Task: estimate the DFT-r2SCAN result for an In atom (bonded to 5 O; to 6 O without the defect; 2.81 Å from the defect) at an O vacancy holding two H (charge +2; as one H on metal and a hydroxyl; the missing O was bonded to 3 In and 1 Ga; nearest metals Ga at 1.8 Å, In at 2.2 Å, In at 2.5 Å, In at 2.8 Å and In at 3.6 Å) in a-InGaZnO (In:Ga:Zn = 10:1:1) (remark: such values missed their lab check, which had only other elements; a learned potential made the glass; includes a lasting rearrangement of the glass).
Answer: quadrupole coupling C_Q of ¹¹⁵In 264 MHz and field-gradient asymmetry η 0.65

Q: What does r2SCAN with semicore states give for an In atom (bonded to 6 O at 2.16 to 2.39 Å) in amorphous In-Ga oxide (In:Ga = 2:1) (defect-free, quenched sample 8) (remark: such values missed their lab check, which had only other elements; a learned potential made the glass)?
A: The quadrupole coupling C_Q of ¹¹⁵In is 211 MHz.

Q: What does HSE06 on r2SCAN geometries give for an In atom (bonded to 6 O; 3.36 Å from the defect) at an O vacancy holding two H (charge 0; as two H on metals; the missing O was bonded to 1 In and 2 Zn; nearest metals Zn at 2.0 Å, In at 2.0 Å, Zn at 2.3 Å, In at 3.2 Å and Ga at 3.5 Å) in amorphous In-Ga-Zn oxide (In:Ga:Zn = 3:1:2) (remark: such values missed their lab check, which had only other elements; a learned potential made the glass)?
A: The quadrupole coupling C_Q of ¹¹⁵In is -115 MHz.

Q: What does DFT-r2SCAN give for an In atom (bonded to 6 O; 3.26 Å from the defect) at interstitial H (charge -1; as a hydroxyl; nearest metals Ga at 2.5 Å, Ga at 2.6 Å, In at 2.7 Å, In at 3.2 Å and Ga at 3.2 Å) in a-In-Ga-O (cation ratio In:Ga = 1:2) (remark: such values missed their lab check, which had only other elements; a learned potential made the glass; metals trap two of the electrons, and in HSE06 such forms are almost never as stable as charge +1)?
A: The quadrupole coupling C_Q of ¹¹⁵In is -103 MHz and the field-gradient asymmetry η is 0.66.

Q: What does DFT-r2SCAN give for an In atom (bonded to 4 O; to 5 O without the defect; 2.50 Å from the defect) at an O vacancy (charge +2; the missing O was bonded to 4 In; nearest metals In at 2.2 Å, In at 2.5 Å, In at 2.6 Å, In at 2.7 Å and In at 3.1 Å) in a-InGaZnO (In:Ga:Zn = 3:1:1) (remark: such values missed their lab check, which had only other elements; a learned potential made the glass)?
A: The quadrupole coupling C_Q of ¹¹⁵In is 309 MHz and the field-gradient asymmetry η is 0.72.

Q: What does HSE06 on r2SCAN geometries give for an In atom (bonded to 6 O; 2.93 Å from the defect) at interstitial H (charge +1; as a hydroxyl; nearest metals In at 2.4 Å, In at 2.6 Å, In at 2.6 Å, In at 2.8 Å and In at 2.9 Å) in amorphous In-Ga oxide (In:Ga = 3:1) (remark: such values missed their lab check, which had only other elements; a learned potential made the glass)?
A: The quadrupole coupling C_Q of ¹¹⁵In is -139 MHz.

Q: What does DFT-r2SCAN give for an In atom (neighbours O at 2.13, 2.15, 2.16, 2.20 and 2.22 Å; H at 1.88 Å; nearest metal Ga at 3.08 Å; 1.88 Å from the defect) at an O vacancy holding two H (charge +2; as one H on metal and a hydroxyl; the missing O was bonded to 2 In and 1 Ga; nearest metals In at 2.0 Å, In at 2.1 Å, Ga at 2.8 Å, Ga at 3.0 Å and Ga at 3.4 Å) in a-InGaZnO (In:Ga:Zn = 3:2:1) (remark: such values missed their lab check, which had only other elements; a learned potential made the glass; the sign means little, as η is near 1)?
A: The quadrupole coupling C_Q of ¹¹⁵In is 114 MHz and the field-gradient asymmetry η is 0.92.

Task: estimate the DFT-r2SCAN result for an In atom (bonded to 6 O; 3.53 Å from the defect) at an O vacancy holding one H (charge +1; as H on metal; the missing O was bonded to 3 In and 1 Zn; nearest metals Zn at 2.0 Å, In at 2.1 Å, In at 2.2 Å, In at 2.8 Å and In at 3.5 Å) in amorphous In-Zn oxide (In:Zn = 2:1) (remark: such values missed their lab check, which had only other elements; a learned potential made the glass).
Answer: quadrupole coupling C_Q of ¹¹⁵In -112 MHz and field-gradient asymmetry η 0.61

Q: What does HSE06 on r2SCAN geometries give for an In atom (bonded to 5 O; 3.82 Å from the defect) at an O vacancy holding one H (charge +1; as H on metal; the missing O was bonded to 4 Zn; nearest metals Zn at 1.9 Å, Zn at 2.0 Å, Zn at 2.0 Å, Zn at 3.0 Å and Zn at 3.5 Å) in amorphous In-Zn oxide (In:Zn = 1:3) (remark: such values missed their lab check, which had only other elements; a learned potential made the glass; the sign means little, as η is near 1)?
A: The quadrupole coupling C_Q of ¹¹⁵In is -314 MHz.

Q: What does LAK on r2SCAN geometries give for an In atom (bonded to 6 O; 3.97 Å from the defect) at interstitial H (charge -1; as H on metal; nearest metals Ga at 1.5 Å, Ga at 2.2 Å, Ga at 2.6 Å, Ga at 3.2 Å and Ga at 3.3 Å) in a-In-Ga-O (cation ratio In:Ga = 1:5) (remark: such values missed their lab check, which had only other elements; a learned potential made the glass; usually not the lowest form at this charge)?
A: The quadrupole coupling C_Q of ¹¹⁵In is 210 MHz.

Q: What does LAK on r2SCAN geometries give for an In atom (bonded to 6 O; 3.92 Å from the defect) at an O vacancy (charge 0; the missing O was bonded to 2 In, 1 Ga and 1 Zn; nearest metals Zn at 1.7 Å, Ga at 2.0 Å, In at 2.4 Å, In at 2.6 Å and Ga at 3.2 Å) in amorphous In-Ga-Zn oxide (In:Ga:Zn = 4:1:1) (remark: such values missed their lab check, which had only other elements; a learned potential made the glass)?
A: The quadrupole coupling C_Q of ¹¹⁵In is 135 MHz.

Task: estimate the LAK on r2SCAN geometries result for an In atom (bonded to 6 O at 2.04 to 2.63 Å) in a-InGaZnO (In:Ga:Zn = 2:3:1) (quenched, defect-free, sample ID 4) (remark: such values missed their lab check, which had only other elements; a learned potential made the glass).
Answer: quadrupole coupling C_Q of ¹¹⁵In -234 MHz